Simulation summary

Q: What does DFT (r2SCAN) give for La₂Ni₂Si in Immm?
A: The magnetic moment is 0.00 μB/atom.

Q: What does DFT (r2SCAN) give for ThFe₂Al in Pmma?
A: The compression modulus is 92 GPa.

Q: What does r2SCAN+rVV10 give for K₂PbO₂ in P1̄?
A: The formation energy from the elements is -1.44 eV/atom.

Q: What does DFT (r2SCAN) give for Ni₂NbAl in Fm3̄m?
A: The shear modulus is 61 GPa and the modulus of elasticity in tension is 165 GPa.

Q: What does DFT (r2SCAN) give for Na3Ti8O16 in Pm (remark: the magnetic order is undecided)?
A: The maximum local moment m_max is 0.31 μB, the saturation magnetisation μ_0M_s is 0.12 T, the magnitude of the spin polarization at the Fermi level is 100 % and the energy change from FM to the most stable non-FM ordering is 1 meV per magnetic atom.

Q: What does DFT (r2SCAN) give for Zr₂V₃Ru(101̄2) surface in P6₃/mmc?
A: The WF is 3.65 eV.

Q: What does DFT (r2SCAN) give for alpha-Zn₂V₂O₇(111̄) surface in C2/c?
A: The r2SCAN-calculated adsorption energy E_ads for H₂O is -1.06 eV.

Q: What does DFT (r2SCAN) give for Li₂Mg₆Cu in P3̄m1?
A: The elongation of the crystal's equilibrium form is 1.04, the equilibrium morphology flatness is 1, the area fraction of the dominant facet family in the Wulff shape is 29 %, the ⟨γ⟩_Wulff is 0.77 J m-2, the energy of formation of a 5 nm nanocrystal is 0.080 eV/atom and the sphericity (Wulff construction) is 0.95.

Q: What does DFT (r2SCAN) give for Th₂ZnGa₃ in Fmmm?
A: The atomic volume is 22.2 Å^3/atom.

Task: estimate the hybrid DFT (HSE06) result for Na₂NiF₄ in Pbam.
Answer: atomic volume 12.1 Å^3/atom

Task: estimate the DFT (PBEsol) result for TaV₃C(203) surface in Pnma.
Answer: surface energy γ 3.06 J m-2

Task: estimate the r2SCAN+U result for MgMo₂O₄ in F4̄3m (nonmagnetic calculation).
Answer: calculated E_gap 2.07 eV

Q: What does hybrid DFT (HSE06) give for Ba(SCN)Cl in P2₁/m?
A: The calculated E_gap is 5.25 eV.

Q: What does r2SCAN+U+rVV10 give for CrO(PO₄) in P4/n?
A: The interlayer sliding barrier is 19.35 meV Å⁻² and the interlayer sliding barrier (at the harder gap if there are two) is 19.35 meV Å⁻².

Q: What does DFT (r2SCAN) give for Sr₂AlGe₃ in P3m1?
A: The compression modulus is 49 GPa.

Task: estimate the DFT (r2SCAN) result for Cu₄ZnAl₅ in P3̄m1.
Answer: magnetic moment 0.00 μB/atom

Task: estimate the r2SCAN+rVV10 result for LiTlLaTe₄ in P4/nmm.
Answer: ρ 6.65 g/cm^3, energy above the convex hull of competing phases 12 meV per atom, cohesive energy per atom 3.62 eV/atom and DOS at the Fermi level 0.28 per eV per atom

Q: What does DFT (PBEsol) give for Heusler MgNi₂In?
A: The compression modulus is 123 GPa.

Q: What does RPBE give for Pd₄S in P4̄2₁c (remark: +3.44 eV and +3.67 eV on other faces)?
A: The OOH adsorption energy using the revised PBE functional of Hammer, Hansen and Nørskov is 3.81 eV.

Task: estimate the r2SCAN+rVV10 result for SnTeS in P2₁/c.
Answer: ρ 4.72 g/cm^3, energy above the convex hull of competing phases 89 meV per atom and cohesive energy per atom 3.29 eV/atom

Q: What does DFT (r2SCAN) give for Sc₄SiTe₃ in P6₃/mmc?
A: The shear modulus is 43 GPa and the modulus of elasticity in tension is 108 GPa.

Q: What does hybrid DFT (HSE06) give for orthorhombic CaGe₂O₅?
A: The formation energy from the elements is -2.14 eV/atom.

Task: estimate the r2SCAN+rVV10 result for Sm₅Bi₄Te in I4/m (remark: 4f levels left out).
Answer: calculated E_gap 0.00 eV

Task: estimate the DFT (r2SCAN) result for La4Ge3 in I-43d.
Answer: magnetic moment 0.00 μB/atom